| Crystal | Space group | Case | Theory | Smallest aluminum–nitrogen separation at maximum stress between atoms that were neighbours at zero strain [Å] | max. Al-N interatomic distance at max. stress (zero-strain neighbor list) [Å] | Smallest titanium–nitrogen separation at maximum stress between atoms that were neighbours at zero strain [Å] | max. Ti-N interatomic distance at max. stress (zero-strain neighbor list) [Å] |
|---|---|---|---|---|---|---|---|
| TiN | Fm-3m | ordered alloy with Al substituting for 1 of 8 Ti atoms, neutral Ti7AlN8 cell of symmetry Fm-3m, in tension along [100], other stresses relaxed | r²SCAN | 1.98 | 2.44 | 2.06 | 2.42 |